- Na adatom on Au(111): r2SCAN+rVV10 nearest-neighbour distance to Au at the saddle point for the most facile hop 2.86 Å, adatom height at the transition state of the easiest hop, relative to the clean surface's outermost atom 2.41 Å, atoms-in-molecules (AIM) charge at the saddle point of the minimum-barrier hop 0.87 e, magnitude of the adatom's Hirshfeld spin moment at the transition state of the lowest-barrier hop 0.00 μ_B